DFT results

[DFT-r2SCAN] CrSi2-type NbGe2: mean Bader charge (Nb) = 0.97 e, mean Bader charge (Ge) = -0.48 e
[r2SCAN+rVV10 shifted to the HSE06 gap] triclinic C15H20Cl2SiZr (space group P-1): refractive index at long wavelengths = 1.76, electronic permittivity = 3.11, refractive index at 589 nm = 1.80, birefringence at long wavelengths = 0.015, birefringence at 589 nm = 0.016, Abbe number = 27
[DFT-r2SCAN] WC-type VN: elastic constant (C11) = 671 GPa, elastic constant (C12) = 202 GPa, elastic constant (C13) = 132 GPa, elastic constant (C33) = 967 GPa, elastic constant (C44) = 284 GPa
[r2SCAN+rVV10] RbK2MgBr5 (space group Immm): nearest neighbours (Mg–Br) = 2.56 Å, nearest neighbours (K–Br) = 3.18 Å, nearest neighbours (Rb–Br) = 3.75 Å
[DFT-r2SCAN] LaCoRh2Ga4 (space group R-3m): electrons per atom (filled shells, Rh 4d) = 8.4, band centre from the Fermi level (filled shells, Rh 4d) = -2.68 eV, electrons per atom (filled shells, Ga 4s) = 1.1, band centre from the Fermi level (filled shells, Ga 4s) = -6.98 eV, electrons per atom (filled shells, Ga 4p) = 2.1, band centre from the Fermi level (filled shells, Ga 4p) = -3.50 eV
[DFT-r2SCAN] monoclinic CrBa2H7 (space group C2/c): nearest neighbours (Cr–H) = 1.72 Å, nearest neighbours (Ba–H) = 2.64 Å
[DFT-r2SCAN] tetragonal IrGe2 (space group I4/mcm): reflectance (450 nm) = 46 %, reflectance (550 nm) = 48 %, reflectance (633 nm) = 51 %, reflectance (650 nm) = 52 %
[r2SCAN+rVV10] triclinic C15H12N2O6 (space group P-1): mean Bader basin volume (C) = 8.4 Å³, mean Bader basin volume (H) = 5.8 Å³, mean Bader basin volume (O) = 16.9 Å³, mean Bader basin volume (N) = 8.8 Å³